When Hf₃YN₄ (space group P6₃/mmc) is calculated with r2SCAN+SOC, the volume per atom is 12.2 Å^3/atom.